Calculated properties

r²SCAN+rVV10 run on rearranged form of amorphous Si3N4 with F and NH, after replacing 2.6 N per nm² by 3 F each, lateral cell area of 1.16 nm² (remark: a rebuilt layer, which a real surface needn't reach; from a provisional projection; one patch of a glass that a learned potential made) finished: pre-modification mean ICOHP of the back bonds to N that survive, at surface Si that becomes bonded to 1 added F = -7.90 eV, back-bond strength as mean ICOHP after modification, intact Si–N bonds of surface Si bonded to 1 added F = -8.41 eV